Simulation summary

At the r²SCAN level, RhFeHfSc (P4mm) shows an average QTAIM charge of Sc of 1.50 e, an average QTAIM charge of Hf of 1.42 e, an average QTAIM charge of Fe of -1.34 e and an average QTAIM charge of Rh of -1.59 e.

According to r²SCAN+rVV10, rhombohedral Bi₂Te₃ has an average QTAIM charge of Bi of 0.78 e and an average QTAIM charge of Te of -0.52 e.

At the r²SCAN level, BiPt₉Mn₂ (P4/mmm) shows an average QTAIM charge of Mn of 1.13 e, an average QTAIM charge of Pt of -0.37 e and an average QTAIM charge of Bi of 1.04 e.

According to r²SCAN, YCeLa₂N₄ (P2/m) has an average QTAIM charge of La of 1.70 e, an average QTAIM charge of Ce of 1.91 e, an average QTAIM charge of Y of 1.95 e and an average QTAIM charge of N of -1.81 e.

At the r²SCAN level, MnPS3 (P21/c) shows an average QTAIM charge of Mn of 1.30 e, an average QTAIM charge of P of 1.31 e and an average QTAIM charge of S of -0.87 e.

At the r²SCAN level, AlAuSc₂ (P4/mmm) shows an average QTAIM charge of Sc of 1.49 e, an average QTAIM charge of Au of -2.10 e and an average QTAIM charge of Al of -0.87 e.

According to r²SCAN+rVV10, CeRbTeSe (R3m) has an average QTAIM charge of Rb of 0.78 e, an average QTAIM charge of Ce of 1.77 e, an average QTAIM charge of Te of -1.23 e and an average QTAIM charge of Se of -1.32 e.

According to r²SCAN+rVV10, PdY₆Te₂ (Pnma) has an average QTAIM charge of Y of 1.01 e, an average QTAIM charge of Pd of -2.73 e and an average QTAIM charge of Te of -1.66 e.